| compound | symmetry | theory | specific surface energy [J/m²] |
|---|---|---|---|
| CuIn2Sn2(310) | P4bm | r²SCAN | 0.5 |